First-principles data

compound & space group & system & method & remark & ΔE_sub [eV] \\
\hline
KZrSe2F & P21/m, No. 11 & S substitutional on Se (SSe) (5-fold site), 1 in 16 & PET-OMAD-S (machine-learned potential) & - & -0.37 \\
intermetallic Pt2NiCu9 & P-3m1, No. 164 & Pd substitutional on Pt (PdPt), 1 in 6 & optB88-vdW & doubtful: it includes the strain energy of another functional's geometry & 0.11 \\
InAl5P4Sb2 & P1, No. 1 & Te substitutional on P (TeP) (site 2 of 4), 1 in 12 & DFT-PBEsol & - & 1.01 \\
ordered AlP0.5As0.5 & R3, No. 146 & Ge substitutional on P (GeP) (site 1 of 2), 1 in 8 & r²SCAN+rVV10 & - & 1.92 \\
intermetallic Y6RhZn & C2/m, No. 12 & Ga substitutional on Zn (GaZn), 1 in 4 & DFT-r2SCAN & - & -0.48 \\
hexagonal MgB2 & - & F substitutional on B (FB), 1 in 48 & PET-MAD-S 1.6 (machine-learned potential) & - & -1.75 \\
Pt2Al3 & P-3m1 & Sc substituting for Al (6-fold site), 1 in 18 & optB88-vdW & doubtful: it includes the strain energy of another functional's geometry & -0.07 \\
ordered CdS0.25Te0.75 & Pmm2, No. 25 & Cl substitutional on S (ClS), 1 in 4 & DFT-r2SCAN & - & 0.63 \\